Simulation summary

Ba2 C6 N1 (space group P-3m1, trigonal) by the RPA on the rivals' mixture (on r2SCAN's orbitals) => RPA energy relative to competing phases 35 meV per atom
Al3 Nb1 O20 Ta2 Ti4 (space group Cm, monoclinic) by the RPA on the rivals' mixture (on r2SCAN's orbitals) => RPA energy relative to competing phases 23 meV per atom